First-principles data

interstitial H in a-InGaZnO$_{4}$ cooled at a rate of 3 K ps⁻¹ (charge: -1, species: hydroxyl, metal neighbors of O: In 2.13 Å, Zn 2.29 Å, In 2.35 Å, H to next O: 1.51 Å) was studied in r²SCAN (remark: a learned potential made the glass; this method's wavenumbers just missed their lab check), where its harmonic O-H stretch wavenumber equals 2916 cm-1, its O-H bond length equals 1.002 Å and its Bader charge of H equals 0.63 e. interstitial H in a non-crystalline In-Ga-Zn mixed oxide (In:Ga:Zn = 1:1:2 by moles of metal) (charge state +1, H forms a hydroxyl on an O with three Zn neighbours (1.93, 2.05, 2.06 Å), nearest other O 1.81 Å from H) was studied in r²SCAN (remark: a learned potential made the glass; this method's wavenumbers just missed their lab check), where its harmonic O-H stretch wavenumber equals 3342 cm-1, its O-H bond length equals 0.984 Å and its Bader charge of H equals 0.61 e. interstitial H in a non-crystalline In-Ga-Zn mixed oxide (In:Ga:Zn = 5:1:6 by moles of metal) (q = +1, H attached to an O that binds In at 2.16 Å, Zn at 2.16 Å and Zn at 2.18 Å, with the second-nearest O 2.38 Å from H) was studied in r²SCAN (remark: a learned potential made the glass; this method's wavenumbers just missed their lab check), where its harmonic O-H stretch wavenumber equals 3724 cm-1, its O-H bond length equals 0.966 Å and its Bader charge of H equals 0.56 e. Within r²SCAN, interstitial hydrogen in amorphous gallium zinc oxide (Ga:Zn = 5:1) (q = -1, H attached to an O that binds Ga at 1.94 Å, Ga at 2.03 Å and Zn at 2.10 Å, with the second-nearest O 1.48 Å from H) (remark: a learned potential made the glass; this method's wavenumbers just missed their lab check) is found to have a harmonic O-H stretch wavenumber of 2633 cm-1, a O-H bond length of 1.019 Å and a Bader charge of H of 0.64 e. Within r²SCAN, interstitial H in amorphous In-Ga oxide (In:Ga = 2:1) (charge +1, as a hydroxyl whose O is bonded to In at 2.11 Å, In at 2.25 Å, In at 2.31 Å, with the next O 1.87 Å from H) (remark: a learned potential made the glass; this method's wavenumbers just missed their lab check) is found to have a harmonic O-H stretch wavenumber of 3268 cm-1, a O-H bond length of 0.989 Å and a Bader charge of H of 0.60 e. Within r²SCAN, interstitial H in amorphous In-Ga-Zn oxide (In:Ga:Zn = 10:1:1) (charge -1, as a hydroxyl whose O is bonded to Zn at 2.09 Å, In at 2.20 Å, In at 2.29 Å, with the next O 2.59 Å from H) (remark: a learned potential made the glass; this method's wavenumbers just missed their lab check) is found to have a harmonic O-H stretch wavenumber of 3692 cm-1, a O-H bond length of 0.969 Å and a Bader charge of H of 0.57 e. interstitial H in amorphous Ga-Zn oxide (Ga:Zn = 1:5) (charge -1, as a hydroxyl whose O is bonded to Ga at 1.87 Å, Zn at 2.16 Å, with the next O 2.17 Å from H) was studied in r²SCAN (remark: a learned potential made the glass; this method's wavenumbers just missed their lab check), where its harmonic O-H stretch wavenumber equals 3637 cm-1, its O-H bond length equals 0.971 Å and its Bader charge of H equals 0.58 e.